Computed values

We ran r2SCAN+rVV10 on Bi2Sn2Se5 (space group P-3m1) and found that its highest phonon frequency ω_max is 176 cm-1, its centroid of the phonon DOS is 97 cm-1, its Debye temperature from the mean phonon frequency is 185 K, its largest phonon DOS gap is 0 cm-1, its zero-point energy is 18.0 meV atom⁻¹ and its constant-volume specific heat capacity at 298 K is 0.209 J g⁻¹ K⁻¹.

We ran r2SCAN meta-GGA on Bi3Al5O12 (space group #230) and found that its highest phonon frequency ω_max is 820 cm-1, its centroid of the phonon DOS is 390 cm-1, its Debye temperature from the mean phonon frequency is 748 K, its largest phonon DOS gap is 60 cm-1, its zero-point energy is 72.6 meV atom⁻¹ and its constant-volume specific heat capacity at 298 K is 0.383 J g⁻¹ K⁻¹.

When Rb2ZnH4 (space group #62) is calculated with r2SCAN meta-GGA, the highest phonon frequency ω_max is 1560 cm-1, the centroid of the phonon DOS is 536 cm-1, the Debye temperature from the mean phonon frequency is 1029 K, the largest phonon DOS gap is 674 cm-1, the zero-point energy is 99.7 meV atom⁻¹ and the constant-volume specific heat capacity at 298 K is 0.467 J g⁻¹ K⁻¹.

We ran r2SCAN meta-GGA on CsGa(SeO3)2 (space group C2/m) and found that its highest phonon frequency ω_max is 855 cm-1.

When NiCr5S8 (space group #10) is calculated with r2SCAN meta-GGA, the highest phonon frequency ω_max is 375 cm-1, the centroid of the phonon DOS is 239 cm-1, the Debye temperature from the mean phonon frequency is 459 K, the largest phonon DOS gap is 0 cm-1, the zero-point energy is 44.5 meV atom⁻¹ and the constant-volume specific heat capacity at 298 K is 0.539 J g⁻¹ K⁻¹.

When kuksite (Pb3Zn3(TeO6)(PO4)2) is calculated with r2SCAN meta-GGA, the highest phonon frequency ω_max is 1110 cm-1, the frequency of the uppermost LO branch as q → 0 is 1101 cm-1, the centroid of the phonon DOS is 381 cm-1, the Debye temperature from the mean phonon frequency is 732 K, the largest phonon DOS gap is 210 cm-1 and the zero-point energy is 70.9 meV atom⁻¹.

We ran r2SCAN+U on Ti(SO3)2 (space group #14) and found that its highest phonon frequency ω_max is 1074 cm-1, its frequency of the uppermost LO branch as q → 0 is 1069 cm-1, its centroid of the phonon DOS is 441 cm-1, its Debye temperature from the mean phonon frequency is 846 K, its largest phonon DOS gap is 112 cm-1 and its zero-point energy is 82.1 meV atom⁻¹.

When Ho3CuGeS7 (space group #173) is calculated with r2SCAN meta-GGA, the highest phonon frequency ω_max is 436 cm-1, the frequency of the uppermost LO branch as q → 0 is 436 cm-1, the centroid of the phonon DOS is 204 cm-1, the Debye temperature from the mean phonon frequency is 390 K, the largest phonon DOS gap is 30 cm-1 and the zero-point energy is 37.8 meV atom⁻¹.

We ran r2SCAN+rVV10 on Tl(H2)(SH) (space group Pmc21) and found that its highest phonon frequency ω_max is 4317 cm-1 and its frequency of the uppermost LO branch as q → 0 is 4317 cm-1.

We ran r2SCAN meta-GGA on BaAlF6 (space group #225) (remark: has imaginary modes; may be too low, without LO-TO splitting) and found that its highest phonon frequency ω_max is 600 cm-1.

We ran r2SCAN meta-GGA on PdTiF6 (space group R-3) and found that its highest phonon frequency ω_max is 700 cm-1, its frequency of the uppermost LO branch as q → 0 is 700 cm-1, its centroid of the phonon DOS is 286 cm-1, its Debye temperature from the mean phonon frequency is 549 K, its largest phonon DOS gap is 109 cm-1 and its zero-point energy is 53.2 meV atom⁻¹.

When BiAlTeO6 (space group P312) is calculated with r2SCAN meta-GGA, the highest phonon frequency ω_max is 760 cm-1, the frequency of the uppermost LO branch as q → 0 is 756 cm-1, the centroid of the phonon DOS is 394 cm-1, the Debye temperature from the mean phonon frequency is 757 K, the largest phonon DOS gap is 9 cm-1 and the zero-point energy is 73.3 meV atom⁻¹.

We ran r2SCAN meta-GGA on Ba5B4O10F2 (space group C2/c) and found that its highest phonon frequency ω_max is 1430 cm-1, its frequency of the uppermost LO branch as q → 0 is 1430 cm-1, its centroid of the phonon DOS is 429 cm-1, its Debye temperature from the mean phonon frequency is 824 K, its largest phonon DOS gap is 130 cm-1 and its zero-point energy is 79.9 meV atom⁻¹.

When Ba3Se4I2 (space group #15) is calculated with r2SCAN+rVV10, the highest phonon frequency ω_max is 262 cm-1, the centroid of the phonon DOS is 98 cm-1, the Debye temperature from the mean phonon frequency is 188 K, the largest phonon DOS gap is 99 cm-1, the zero-point energy is 18.3 meV atom⁻¹ and the constant-volume specific heat capacity at 298 K is 0.223 J g⁻¹ K⁻¹.

When Hf2Ni (space group #140) is calculated with r2SCAN meta-GGA, the highest phonon frequency ω_max is 218 cm-1, the centroid of the phonon DOS is 125 cm-1, the Debye temperature from the mean phonon frequency is 241 K, the largest phonon DOS gap is 0 cm-1, the zero-point energy is 23.3 meV atom⁻¹ and the constant-volume specific heat capacity at 298 K is 0.174 J g⁻¹ K⁻¹.

We ran r2SCAN meta-GGA on CdGa4As4Se (space group #160) and found that its highest phonon frequency ω_max is 280 cm-1, its frequency of the uppermost LO branch as q → 0 is 280 cm-1, its centroid of the phonon DOS is 168 cm-1, its Debye temperature from the mean phonon frequency is 323 K, its largest phonon DOS gap is 0 cm-1 and its zero-point energy is 31.3 meV atom⁻¹.